| Crystal | Space group | Case | Functional | Density of states N(E) averaged over approximately E_F ± 0.4 eV [states/eV per atom] |
|---|---|---|---|---|
| La2Ir3PdSi4 | P-4m2 | neutral La vacancy, 30-atom cell | optB88-vdW | 0.610 |
| MgAg₆Bi | P-6m2, hexagonal | indium incorporated on the magnesium sublattice, 1/6 substitution | r2SCAN meta-GGA | 0.310 |
| Ni2HfGe2 | P4/nmm | - | DFT-LDA | 0.468 |
| Sr₃NbAl₂O₉ | P-3m1, trigonal | neutral strontium-site vacancy (site 2 of 2), supercell of 45 atoms | DFT-LDA | 0.443 |
| NbAu₂ | P6/mmm, hexagonal | - | r²SCAN+D3(BJ)-ATM | 0.330 |
| Mg₃Ge₂ | P4₃2₁2, tetragonal | silicon incorporated on the germanium sublattice, 1/16 substitution | DFT-LDA | 0.300 |
| Ca₅Zn₃ | Fmmm, orthorhombic | - | DFT-LDA | 0.932 |
| Zr₆AlTe₂ | P31m, trigonal | neutral interstitial tellurium, supercell of 27 atoms | HISS | 0.513 |